With rev-vdW-DF2, we obtain for a (10-10)-oriented film of zinc (about 11 Å thick, with magnesium in place of the outermost zinc) a D(E) averaged from about 0.2 eV below to about 0.2 eV above E_F of 0.320 states/eV per atom. Calculations on the (010) surface of Ta2AsP (space group Imm2) (8.4 Å film) with r2SCAN meta-GGA yield a D(E) averaged from about 0.2 eV below to about 0.2 eV above E_F of 0.565 states/eV per atom. With r2SCAN meta-GGA, we obtain for the (11-20) surface of L11 NiCu (space group No. 166) (6.2 Å thick layer) a D(E) averaged from about 0.2 eV below to about 0.2 eV above E_F of 1.063 states/eV per atom. With GGA-PBEsol, we obtain for CuAgCo2 (space group No. 8) a D(E) averaged from about 0.2 eV below to about 0.2 eV above E_F of 0.899 states/eV per atom, an average electron speed at the Fermi level of 2.935 10⁵ m/s, a spin polarization P close to the Fermi level of -62.93 % and a max. atomic spin moment m_s of 1.655 μB. Calculations on tetragonal lanthanum dicarbide (space group No. 139) with GGA-PBEsol yield a D(E) averaged from about 0.2 eV below to about 0.2 eV above E_F of 0.332 states/eV per atom and an average electron speed at the Fermi level of 7.460 10⁵ m/s. Calculations on the (11-20) surface of dimolybdenum nitride (space group No. 166) (7.3 Å thick layer) with GGA-PBE yield a D(E) averaged from about 0.2 eV below to about 0.2 eV above E_F of 0.901 states/eV per atom. With DFT-LDA, we obtain for ZrSeTe (space group No. 156) a D(E) averaged from about 0.2 eV below to about 0.2 eV above E_F of 0.266 states/eV per atom and an average electron speed at the Fermi level of 4.388 10⁵ m/s. With optB86b-vdW, we obtain for the (001) surface of W2Ta (space group No. 69) (13.6 Å thick layer) a D(E) averaged from about 0.2 eV below to about 0.2 eV above E_F of 0.630 states/eV per atom. Calculations on the (100) surface of TaLaSr2As4 (space group No. 12) (21.4 Å thick layer) with GGA-PBE (remark: doubtful) yield a D(E) averaged from about 0.2 eV below to about 0.2 eV above E_F of 0.297 states/eV per atom. With GGA-PBEsol, we obtain for the (110) surface of B2 AgSc (4.8 Å thick layer) a D(E) averaged from about 0.2 eV below to about 0.2 eV above E_F of 1.217 states/eV per atom. With GGA-PBEsol, we obtain for the (001) surface of Pd4Se (space group P-421c) (11.3 Å film) a D(E) averaged from about 0.2 eV below to about 0.2 eV above E_F of 0.635 states/eV per atom. With GGA-PBEsol, we obtain for the (110) surface of B1 indium nitride (4.9 Å thick layer) a D(E) averaged from about 0.2 eV below to about 0.2 eV above E_F of 0.366 states/eV per atom. Calculations on the (110) surface of RhVHf2 (space group No. 123) (9.1 Å thick layer) with r2SCAN meta-GGA yield a D(E) averaged from about 0.2 eV below to about 0.2 eV above E_F of 0.909 states/eV per atom. With GGA-PBE, we obtain for the (110) surface of AlAg2Mg (space group No. 225) (6.9 Å thick layer) a D(E) averaged from about 0.2 eV below to about 0.2 eV above E_F of 0.356 states/eV per atom. With DFT-LDA, we obtain for the (0001) surface of ScSn3 (space group P63/mmc) (5.6 Å film) (remark: doubtful) a D(E) averaged from about 0.2 eV below to about 0.2 eV above E_F of 0.548 states/eV per atom. With GGA-PBE, we obtain for Fe3Re (space group No. 194) a D(E) averaged from about 0.2 eV below to about 0.2 eV above E_F of 1.032 states/eV per atom. Calculations on the (100) surface of Ag2Mo3 (space group No. 12) (20.4 Å thick layer) with GGA-PBEsol yield a D(E) averaged from about 0.2 eV below to about 0.2 eV above E_F of 0.693 states/eV per atom. With GGA-PBEsol, we obtain for the (100) surface of Fe4Cr (space group No. 12) (11.4 Å thick layer) a D(E) averaged from about 0.2 eV below to about 0.2 eV above E_F of 0.951 states/eV per atom, a spin polarization P close to the Fermi level of 6.63 % and a max. atomic spin moment m_s of 2.473 μB. With GGA-PBEsol, we obtain for a (100)-oriented film of vanadium dioxide (about 9 Å thick, with selenium in place of the outermost oxygen) a D(E) averaged from about 0.2 eV below to about 0.2 eV above E_F of 0.414 states/eV per atom, a spin polarization P close to the Fermi level of 86.62 % and a max. atomic spin moment m_s of 1.075 μB. Calculations on a (010)-oriented film of VTiS2 (approximately 12 Å thick, indexed in the ordered unit cell, with Cr on the outermost Ti sites) with rVV10 (remark: doubtful) yield a D(E) averaged from about 0.2 eV below to about 0.2 eV above E_F of 0.591 states/eV per atom, a spin polarization P close to the Fermi level of 8.71 % and a max. atomic spin moment m_s of 2.581 μB. Calculations on the (11-20) surface of AuAgSSe (space group No. 160) (6.0 Å thick layer) with DFT-LDA (remark: doubtful) yield a D(E) averaged from about 0.2 eV below to about 0.2 eV above E_F of 0.409 states/eV per atom. With WC, we obtain for RhAl3 (space group Pm-3m) a D(E) averaged from about 0.2 eV below to about 0.2 eV above E_F of 0.315 states/eV per atom. With r2SCAN meta-GGA, we obtain for TaHfN2 (space group No. 187) a D(E) averaged from about 0.2 eV below to about 0.2 eV above E_F of 0.321 states/eV per atom and an average electron speed at the Fermi level of 4.969 10⁵ m/s. Calculations on 1T-nickel ditelluride with GGA-PBEsol yield a D(E) averaged from about 0.2 eV below to about 0.2 eV above E_F of 0.562 states/eV per atom and an average electron speed at the Fermi level of 5.621 10⁵ m/s.